Within LDA, orthorhombic ordered TaGa₀.₅Al₀.₅ (Cmmm) is found to have a DOS within ~0.2 eV of E_F of 0.416 states/eV per atom and an average band velocity magnitude at E_F of 5.465 10⁵ m/s.
tetragonal ordered PbZr₀.₅Ti₀.₅O₃ (I4mm) was studied in GGA-PBEsol, where its cell volume per atom equals 13.3 A^3/atom.
A sheet of SnNb2S6 was studied in SCAN, where its DOS within ~0.2 eV of E_F equals 0.164 states/eV per atom.
trigonal Au₃In₄Sn₂ (P3̄m1) (P-3m1 order with 67% unlike pairs) was studied in TPSS, where its cell volume per atom equals 24.6 A^3/atom.